First-principles data

DFT (PBEsol) run on Mo [Im3̄m, cubic], indium replacing molybdenum at the pure edge (1/2)⟨111⟩ dislocation, slip vector 1/2⟨111⟩ on (110), line sense along ⟨112⟩, one defect per 7.7 Å of dislocation length finished: In nearest-neighbour distance at the dislocation core = 2.77 Å, Loewdin partial charge of the indium atom at the dislocation core = -0.81 e, separation between the most favourable binding site and the centre of the dislocation core = 1.8 Å, Voronoi excess volume of its most favourable core site before segregation = 15.5 %
B2GP-PLYP-D3(BJ)//ωB97X-D3(BJ) run on gaseous Ru(allyl)I, name: (allyl)iodoruthenium (remark: the singlet is spin-contaminated, so the true gap is probably about twice this) finished: electronic energy difference (singlet minus triplet) = 0.37 eV
HSE06 (relaxed in HSE06) run on an O vacancy in amorphous InGaZnO4 (remark: a learned potential made the glass; not checked against measurements; the RPA puts such levels lower in energy; some of its traps are shallow in r2SCAN, and may ionise in a larger cell) finished: standard deviation of the ε(+2/0) transition level across defect sites = 0.32 eV, site-to-site standard deviation of the +2/0 thermodynamic transition level, allowing any energy-lowering hop in each charge state = 0.33 eV, standard deviation over sites of the +2/0 transition level, both charges at one site = 0.33 eV
r2SCAN meta-GGA run on model 2 of the a-SiO₂/a-InGaZnO₄ interface with a nearby oxygen vacancy, 5.3 Å into the amorphous SiO2 from interface 2, total charge +1, reaction: among the atoms of Si-H-Si, a step that breaks O-Si and Si-H and forms Si-Si and O-H (remark: one path at one site in one model; an end point may not be fully relaxed; may include a change elsewhere in the stack; the path dips below its start; the products have a lower arrangement; not checked against measurements) finished: EFS − EIS = 1.38 eV
HSE06-D3(BJ) on r²SCAN+rVV10 geometries run on 5-layer stack of MoS2 in AbA CaC AcA CaC AcA stacking, anion positions in capital letters, lowest atomic plane first (remark: not checked against measurements) finished: potential step (top vacuum minus bottom vacuum) = 51.2 mV, out-of-plane polarization P_2D (positive upward) = 0.453 pC/m
LAK run on a stack of monoclinic HfO2(001) between Ti3AlC(001) electrodes, interface 1 (remark: one small model of the interface; the same calculation in HSE06 failed its lab check) finished: E_CBM(oxide) − EF = 0.69 eV
RPBE//r²SCAN+rVV10 run on clean (111) surface of silicon in its 2×2 adatom reconstruction, reaction SnH4(g) → SnH3* + H* (dissociative adsorption; SnH3 goes to the Si adatom and H to the Si rest atom) at an adatom and the nearest rest atom (bare Si and bare Si), surface supercell of 1.54 nm² (remark: r2SCAN+rVV10 missed its lab check on barriers; a barrierless path may exist; a lower path may exist) finished: surface reaction barrier from the adsorbed reactant, E_act = 0.08 eV, TS energy vs. separated reactants = 0.18 eV, ΔE‡_overall, largest rise from any state to a subsequent one = 0.18 eV
DFT (PBEsol) run on polar orthorhombic Hf₀.₅Zr₀.₅O₂ whose cation sites are 6.25% Gd and 6.25% Sc, with 3.12% of the O sites vacant to compensate, zero pressure, one Hf₁₄Zr₁₄Gd₂Sc₂O₆₂ SQS (remark: not checked against measurements; the polar phase is strongly distorted) finished: bulk modulus K (VRH) = 197 GPa, shear modulus G (VRH) = 83 GPa
PBEsol ΔSCF on r²SCAN+rVV10 geometries run on bare Rh(111) surface, Al atom (bonded to 3 Cl, and to 3 Rh of the surface) of intact adsorbed AlCl3, coverage = 1.01/nm2 (remark: not checked against measurements; at best metastable, as a reacted form is lower) finished: ΔBE(Al 2p3/2) vs. Al bonded to 3 Cl in gas-phase AlCl₃, after adding the work function Φ of the adsorbate-free surface = -3.68 eV
DD-PBE0 run on interstitial oxygen in amorphous indium zinc oxide (In:Zn = 1:1), site hosting a peroxide anion at net defect charge 0, cation–O distances 1.96 Å (Zn) and 2.13 Å (In) for one atom, 1.92 Å (Zn) and 2.35 Å (In) for the other, electron chemical potential at the CBM, ½O₂ reference state (remark: a learned potential made the glass; not checked against measurements, and a related check on crystals missed; a single hole may be bound too weakly; one site in one model; a lower form of another sort isn't counted) finished: energy of formation for charge state -1 = 0.19 eV
r²SCAN molecular dynamics run on α-quartz SiO2(0001) with 9.7 F per nm², recoil ejection of SiF2 from the surface, 17.83 eV of recoil energy imparted along the outward normal to the entire SiF₂ moiety, attached via 2 Si–O bonds with its Si lying 1.29 Å beneath the topmost atom, 1.44 nm² simulation cell, 0 K, single run (remark: may be off, as the trajectory didn't conserve energy well) finished: change in potential energy ΔU at t = 235.35 fs = 13.13 eV, change in potential energy ΔU at t = 295.35 fs = 12.45 eV, change in potential energy ΔU at t = 361.56 fs = 12.36 eV
optB88-vdW//r²SCAN+rVV10 run on pristine Ru(0001), inhibitor layer of 1,3-dimethylimidazol-2-ylidene (bound by IMe → C5H7N2* + ½ H2), supercell area of 1.57 nm² (remark: r2SCAN+rVV10 missed its lab check on layers' densities and losses) finished: incremental reaction energy per molecule from 3.8 to 4.4 molecules per nm² = 1.14 eV
PBE0-D3(BJ)//ωB97X-D3(BJ) run on the gas-phase dissociative ionization e⁻ + AsMe2(NCO) → AsMe2 + NCO⁺ + 2 e⁻ (remark: not checked against measurements) finished: thermochemical onset at 0 K = 15.20 eV
DFT (PBEsol) run on tetragonal (P42/nmc) HfO2 with Ba on 3.12% of the cation sites and compensating vacancies on 1.56% of the O sites, clamped to the polar phase's (111) plane at +1% biaxial strain, in its own lowest orientation, one quasi-random Hf31BaO63 cell (remark: not checked against measurements; the tetragonal cell is distorted, and is tetragonal only on average) finished: mean electronic dielectric constant = 5.15
ωB97M-V//PBE0-D3(BJ) run on the gas-phase reaction NbMe5 → NbMe4 + Me (remark: not checked against measurements) finished: bond dissociation enthalpy at 298 K = 187.3 kJ/mol, reaction Gibbs energy, ΔrG, at T = 298 K and p = 1 bar = 137 kJ/mol, reaction Gibbs energy, ΔrG, at T = 500 K and p = 1 bar = 102 kJ/mol, reaction Gibbs energy, ΔrG, at T = 700 K and p = 1 bar = 67 kJ/mol
ωB97X-D3(BJ) run on gaseous SnH(NMe2)2, name: bis(dimethylamido)hydridotin finished: lowest Hirshfeld group spin population among the N(CH3)2 ligands = 0.15, max Hirshfeld ρ_spin (one NMe2 ligand) = 0.23